{"formula": "VFeCo₄Ga₂", "sg": "P4/mmm, no. 123", "case": "double counting: fixed, bands: r2scan, kelvin: 600", "xc": "r2SCAN+DMFT at 600 K with a fixed double counting", "resistivity's change with a tenth of the assumed scattering rate [%]": 18, "paramagnet's power factor at 600 K by DMFT [μW/(cm K²)]": 5.8, "paramagnet's electronic thermal conductivity at 600 K by DMFT [W/(m K)]": 8.2}
{"formula": "MnCoGa₂", "sg": "P4/mmm, no. 123", "xc": "r2SCAN+DMFT at 600 K with a fixed double counting", "resistivity's change with a tenth of the assumed scattering rate [%]": 8, "paramagnet's power factor at 600 K by DMFT [μW/(cm K²)]": 0.1, "paramagnet's electronic thermal conductivity at 600 K by DMFT [W/(m K)]": 9.2}
{"formula": "ZrCo₄Al", "sg": "F4̄3m, no. 216", "xc": "r2SCAN+DMFT at 600 K with a fixed double counting", "resistivity's change with a tenth of the assumed scattering rate [%]": 75}
{"formula": "FeCo5Ga4", "sg": "P4/mmm", "case": "u: 6.9, double counting: fixed, bands: r2scan, kelvin: 600", "xc": "r2SCAN+DMFT at 600 K with U = 6.9 eV and a fixed double counting", "resistivity's change with a tenth of the assumed scattering rate [%]": 43, "paramagnet's power factor at 600 K by DMFT [μW/(cm K²)]": 3.4, "paramagnet's electronic thermal conductivity at 600 K by DMFT [W/(m K)]": 15.2}
{"formula": "Tc8Co", "sg": "I4/mmm", "xc": "r2SCAN+DMFT at 600 K with a fixed double counting", "resistivity's change with a tenth of the assumed scattering rate [%]": 82}
{"formula": "ZrMnSi2", "sg": "Immm", "xc": "r2SCAN+DMFT at 600 K with a fixed double counting", "resistivity's change with a tenth of the assumed scattering rate [%]": 24, "paramagnet's power factor at 600 K by DMFT [μW/(cm K²)]": 0.0, "paramagnet's electronic thermal conductivity at 600 K by DMFT [W/(m K)]": 9.6}
{"formula": "Fe₁₁Co₅", "sg": "P4/mmm, no. 123", "xc": "r2SCAN+DMFT at 600 K with a fixed double counting", "resistivity's change with a tenth of the assumed scattering rate [%]": 10, "paramagnet's power factor at 600 K by DMFT [μW/(cm K²)]": 0.0, "paramagnet's electronic thermal conductivity at 600 K by DMFT [W/(m K)]": 19.9}
{"formula": "Bi₂Ru₂O₇", "sg": "Fd3̄m, no. 227", "case": "double counting: fixed, bands: r2scan, kelvin: 600", "xc": "r2SCAN+DMFT at 600 K with a fixed double counting", "resistivity's change with a tenth of the assumed scattering rate [%]": 40, "paramagnet's electronic thermal conductivity at 600 K by DMFT [W/(m K)]": 8.7}